Calculated properties

Crystal  Space group  Case  Functional  Result
ordered CdS₀.₇₅Se₀.₂₅  C2/m  (010) slab, 3.9-Å-thick slab  BEEF-vdW  EA 4.58 eV
ordered RuCl₂.₅I₀.₅  Amm2  neutral Xe interstitial defect, 32-atom host supercell  MVS  density of states N(E) averaged over approximately E_F ± 0.4 eV 0.625 states/eV per atom
RhRuNbSc  F4̄3m  neutral Nb-on-Rh antisite defect, 32-atom simulation cell, with respect to the elemental phases  DFT (r2SCAN)  E_f 0.79 eV
Ir4Al  -  (100) film, about 9 Å thick ({310} on the underlying cubic axes), with Co for the outermost Ir  BEEF-vdW  magnetic moment per atom 0.31 μB per atom